formula, space group, system, method, remark, result
Si2GeSSe5, P3m1, -, r²SCAN+rVV10, -, average electron effective mass 0.36 m_0
Hf2SnO6, P-31m, -, WC, -, calculated VBM–CBM gap 2.28 eV
Hg2Cd4TeSSe4, Cm, -, DFT (r2SCAN), -, formation energy from the elements -0.56 eV atom⁻¹
ordered Hf0.5Ti0.5SeTe, Pm, (100) in-plane biaxial strain of +1%, rVV10, -, softest optical mode frequency at q = 0 (negative if unstable) 59.30 cm⁻¹
AgPbBr3, P1, -, hybrid DFT (HSE06), -, calculated VBM–CBM gap 3.35 eV
Fe2AlSi2, P-3m1, -, HISS, -, cell volume per atom 11.8 Å^3/atom
Rb2OsO2F4, C2/m, -, DFT (PBEsol), -, softest optical mode frequency at q = 0 (negative if unstable) 62.69 cm⁻¹
ordered Cs2PtSTe0.5Se0.5, Cm, -, DFT (LDA), doubtful, static relative permittivity 10.2
Zr3Ti3Si2P, P-62m, -, PET-OMat-S (machine-learned potential), -, B_0 138 GPa
LuScIn4S8, C2/m, "-3% biaxial strain in the (010) plane, other dimensions held", DFT (PBEsol), -, DOS within ~0.4 eV of E_F 0.361 states/eV per atom; E_strained − E_unstrained 18.74 meV per atom; half-trace of the in-plane stress tensor (compression negative) -4.519 GPa
Ag2CdSiSe4, I-42m, -, DFT (PBEsol), -, softest optical mode frequency at q = 0 (negative if unstable) 26.35 cm⁻¹
NbNiGe, I4/mmm, -, DFT (PBEsol), -, transverse sound velocity v_t of the polycrystalline aggregate 3.334 km s⁻¹; θ_D^el 459.2 K